Within HSE06, Al substituting for Zn in La2ZnPtO6 (C2/m) (1 in 4) (remark: doubtful: it includes the strain energy of another functional's geometry) is found to have a substitutional energy of -2.5 eV.
A germanium atom occupying a phosphorus lattice site (site 3 of 3) in In7P6As (Imm2, no. 44) (1 in every 12 substituted) was studied in r2SCAN, where its substitutional energy equals 1.6 eV.
Within PBEsol, P substituting for Al in NiAl2O4 (I41/amd) (1 in 8) is found to have a substitutional energy of 3.7 eV.
A selenium atom occupying a bismuth lattice site (3-fold site) in BiAt (C2/m, no. 12) (1 in every 12 substituted) was studied in r²SCAN+D3(BJ) (remark: doubtful), where its substitutional energy equals 0.1 eV.
A beryllium atom occupying a platinum lattice site in A15 Nb3Pt (1 in every 8 substituted) was studied in PBEsol, where its substitutional energy equals 1.6 eV.
Within r2SCAN, Re substituting for Al in L12 TiAl3 (Pm-3m) (1 in 24) is found to have a substitutional energy of -0.5 eV.
S substituting for Se (3-fold site) in Cs2BaCd2Se4 (C2/m) (1 in 12) was studied in r²SCAN+D4 (remark: doubtful: it includes the strain energy of another functional's geometry), where its substitutional energy equals -0.1 eV.
S substituting for N in CrMo2CN2 (P-6m2) (1 in 8) was studied in optB88-vdW (remark: doubtful: it includes the strain energy of another functional's geometry), where its substitutional energy equals 1.2 eV.
Within r2SCAN, B substituting for Si (site 1 of 4) in WMoSi4C6 (P3m1) (1 in 16) is found to have a substitutional energy of 1.7 eV.
Within r²SCAN+rVV10, Si substituting for N (next to 1 Al and 3 Ga) in InGa5Al2N8 (P-4m2) (1 in 16) is found to have a substitutional energy of 5.8 eV.
Ir substituting for In in β-InSe (P63/mmc) (1 in 16) was studied in MS0 (remark: doubtful: it includes the strain energy of another functional's geometry), where its substitutional energy equals 3.1 eV.
A bismuth atom occupying a tellurium lattice site (site 1 of 2) in InSbTe2 (R3m, no. 160) (1 in every 14 substituted) was studied in PBEsol (remark: doubtful), where its substitutional energy equals 0.5 eV.
Within PBEsol, Sn substituting for Cr in CrGa2AlO6 (R3) (1 in 4) is found to have a substitutional energy of 3.0 eV.
Hg substituting for Ag (next to 10 Ag and 2 Al) in Ag2Al (P2/m) (1 in 16) was studied in HSE06, where its substitutional energy equals 0.3 eV.
A hafnium atom occupying a zirconium lattice site in MgZrRhCu (F-43m, no. 216) (1 in every 8 substituted) was studied in r2SCAN, where its substitutional energy equals -0.1 eV.
Within HSE06, a nickel atom occupying a lithium lattice site in cation-ordered rock salt Li3NbO4 (1 in every 12 substituted) (remark: doubtful: it includes the strain energy of another functional's geometry) is found to have a substitutional energy of 3.0 eV.
A bismuth atom occupying a selenium lattice site (site 1 of 4) in Ti2Sn3S6Se4 (P3m1, no. 156) (1 in every 12 substituted) was studied in LDA (remark: doubtful: it includes the strain energy of another functional's geometry), where its substitutional energy equals 1.1 eV.
Within PBEsol, Sb substituting for Te in Hg2STe (P-4m2) (1 in 8) is found to have a substitutional energy of 0.9 eV.
N substituting for O (3-fold site) in SrTi2Nb2O6 (Cmmm) (1 in 18) was studied in SevenNet-l3i5 (machine-learned potential), where its substitutional energy equals 2.9 eV.
A silver atom occupying a zinc lattice site in Be2ZnTe3 (Cc, no. 9) (1 in every 6 substituted) was studied in MS1 (remark: doubtful: it includes the strain energy of another functional's geometry), where its substitutional energy equals 1.4 eV.
A zinc atom occupying an iridium lattice site in A15 Nb3Ir (1 in every 8 substituted) was studied in PBEsol, where its substitutional energy equals 1.7 eV.
An indium atom occupying a silver lattice site in TiAg2 (P6/mmm, no. 191) (1 in every 18 substituted) was studied in vdW-DF2 (remark: doubtful: it includes the strain energy of another functional's geometry), where its substitutional energy equals -0.2 eV.
Within r2SCAN, a ruthenium atom occupying a titanium lattice site (15-fold site) in Ti5Si3 (P6_3/mcm, no. 193) (1 in every 20 substituted) is found to have a substitutional energy of 0.7 eV.
A sodium atom occupying a rubidium lattice site in RbKPdBr4 (Pmmm, no. 47) (1 in every 8 substituted) was studied in PET-MAD-S 1.6 (machine-learned potential), where its substitutional energy equals 0.8 eV.
Mn substituting for Ni in CoNi2Sn4 (R-3m) (1 in 8) was studied in HSE06 (remark: doubtful), where its substitutional energy equals -1.9 eV.
A zinc atom occupying an indium lattice site in InAl2C (P6_3/mmc, no. 194) (1 in every 8 substituted) was studied in PBEsol, where its substitutional energy equals 0.3 eV.
A bismuth atom occupying a zirconium lattice site (next to 3 C and 3 N) in Hf5Zr2C3N4 (Cm, no. 8) (1 in every 6 substituted) was studied in HSE06 (remark: doubtful: it includes the strain energy of another functional's geometry), where its substitutional energy equals 7.4 eV.
Within MACE-MPA-0 (machine-learned potential), an arsenic atom occupying a sulfur lattice site (site 2 of 6) in AgP2BiS6 (P-1, no. 2) (1 in every 24 substituted) is found to have a substitutional energy of 0.9 eV.
Within r2SCAN, Cl substituting for F (6-fold site) in Cs2RbTiF6 (I4/m) (1 in 18) (remark: doubtful: the run may have ended in a false, metastable or unconverged electronic or spin state) is found to have a substitutional energy of 2.1 eV.
A zinc atom occupying a copper lattice site in Ba3Cu2Fe2O5Se2 (Fmmm, no. 69) (1 in every 4 substituted) was studied in r²SCAN+rVV10 (remark: not the ground state), where its substitutional energy equals -0.4 eV.
A silicon atom occupying a phosphorus lattice site (next to 3 Nb and 3 Ta) in Ta2Nb4As3P3 (C2, no. 5) (1 in every 9 substituted) was studied in PET-OMAD-S+D3(BJ) (machine-learned potential), where its substitutional energy equals 1.4 eV.
Within PBEsol, a tin atom occupying a zirconium lattice site (site 1 of 2) in Zr2Ti3NbN6 (P3m1, no. 156) (1 in every 8 substituted) is found to have a substitutional energy of 6.3 eV.